Simulation summary

Within r²SCAN+rVV10, the reaction Ge-Ge + H2O → Ge-OH + H-Ge of one molecule with one Ge-Ge bond in vitreous GeSe (at one 2.65 Å bond selected for low transition-state energy, attacked Ge coordinated by 2 Se and 2 Ge, leaving Ge by 2 Se and 2 Ge, its other bonds at 99°, 108° and 140° to the breaking bond) (remark: this method missed its lab check on reaction energies; a learned potential made the glass) is found to have a ΔrG at 25 °C and gas partial pressures of 1 bar each of 1.01 eV, a ΔrG at 400 °C and gas partial pressures of 1 bar each of 1.60 eV and a ΔrG at 900 °C and gas partial pressures of 1 bar each of 2.32 eV.
The reaction Ge-S + H2S → Ge-SH + H-S of one molecule with one Ge-S bond in vitreous GeS2 (one typical bond, r = 2.22 Å, θ(Ge–S–Ge) = 106°, nearest neighbors of attacked Ge: 4 S, of leaving S: 2 Ge) was studied in r²SCAN+rVV10 (remark: this method missed its lab check on reaction energies; a learned potential made the glass), where its ΔrG at 25 °C and gas partial pressures of 1 bar each equals 0.69 eV, its ΔrG at 400 °C and gas partial pressures of 1 bar each equals 1.28 eV and its ΔrG at 900 °C and gas partial pressures of 1 bar each equals 2.01 eV.
Within r²SCAN+rVV10, the reaction Ta-O + HBr → Ta-Br + H-O of one molecule with one Ta-O bond in vitreous Ta2O5 (single 2.01 Å bond picked for low TS energy, attacked Ta 5-fold coordinated by O, leaving O 3-fold coordinated by Ta with its other bonds at 100° and 141° to this one) (remark: this method missed its lab check on reaction energies; a learned potential made the glass; the search is unsure in glasses with a metal; the attacked bond doesn't fully break) is found to have a ΔrG at 25 °C and gas partial pressures of 1 bar each of 0.98 eV, a ΔrG at 400 °C and gas partial pressures of 1 bar each of 1.59 eV and a ΔrG at 900 °C and gas partial pressures of 1 bar each of 2.38 eV.
The reaction Si-O + CH3OH → Si-OCH3 + H-O of one molecule with one Si-O bond in phosphorus-doped oxide (PSG) with 1 P per 8 Si (Si32P4O74 cell) (breaking one 1.63 Å bond picked so that both TS and product lie low in energy, where the target Si has 4 bonds to O and the outgoing O has 2 to Si meeting at 126°) was studied in r²SCAN+rVV10 (remark: this method missed its lab check on reaction energies; the glass is a bond-switching model), where its ΔrG at 25 °C and gas partial pressures of 1 bar each equals -0.07 eV, its ΔrG at 400 °C and gas partial pressures of 1 bar each equals 0.60 eV and its ΔrG at 900 °C and gas partial pressures of 1 bar each equals 1.44 eV.
Within r²SCAN+rVV10, the reaction La-O + HBr → La-Br + H-O of one molecule with one La-O bond in amorphous La2Si2O7 (at one 2.64 Å bond picked as typical, with the attacked La bonded to 8 O, and the leaving O to 1 Si and 3 La at angles of 94°, 98° and 113° to the bond) (remark: this method missed its lab check on reaction energies; a learned potential made the glass; other bonds change too; the search is unsure in glasses with a metal; the molecule falls apart with no barrier; the attacked bond doesn't fully break) is found to have a ΔrG at 25 °C and gas partial pressures of 1 bar each of 0.64 eV, a ΔrG at 400 °C and gas partial pressures of 1 bar each of 1.27 eV and a ΔrG at 900 °C and gas partial pressures of 1 bar each of 2.08 eV.
Within r²SCAN+rVV10, the reaction Se-Se + HCl → Se-Cl + H-Se of one molecule with one Se-Se bond in vitreous As2Se3 (d(Se–Se) = 2.33 Å for a single typical bond, attacked Se: 1 Se, 1 As, leaving Se: 1 Se, 1 As, 108° to the bond) (remark: this method missed its lab check on reaction energies; a learned potential made the glass; includes a settling of the glass itself) is found to have a ΔrG at 25 °C and gas partial pressures of 1 bar each of 0.68 eV, a ΔrG at 400 °C and gas partial pressures of 1 bar each of 1.22 eV and a ΔrG at 900 °C and gas partial pressures of 1 bar each of 1.90 eV.
Within r²SCAN+rVV10, the reaction W-O + H2S → W-SH + H-O of one molecule with one W-O bond in vitreous WO3 (one typical bond, r = 2.02 Å, θ(W–O–W) = 170°, nearest neighbors of attacked W: 5 O, of leaving O: 2 W) (remark: this method missed its lab check on reaction energies; a learned potential made the glass; other bonds change too; its cells are open ones, with large voids; the search is unsure in glasses with a metal; the attacked bond doesn't fully break) is found to have a ΔrG at 25 °C and gas partial pressures of 1 bar each of 0.10 eV, a ΔrG at 400 °C and gas partial pressures of 1 bar each of 0.70 eV and a ΔrG at 900 °C and gas partial pressures of 1 bar each of 1.44 eV.
The reaction P-O + HCl → P-Cl + H-O of one molecule with one P-O bond in borophosphosilicate glass with three B and two P to 14 Si (modelled as Si28B6P4O75) (at one 1.57 Å bond picked as typical, with the attacked P bonded to 4 O, and the leaving O to 1 P and 1 Si at an angle of 123° to the bond) was studied in r²SCAN+rVV10 (remark: this method missed its lab check on reaction energies; the glass is a bond-switching model), where its ΔrG at 25 °C and gas partial pressures of 1 bar each equals 1.23 eV, its ΔrG at 400 °C and gas partial pressures of 1 bar each equals 1.79 eV and its ΔrG at 900 °C and gas partial pressures of 1 bar each equals 2.51 eV.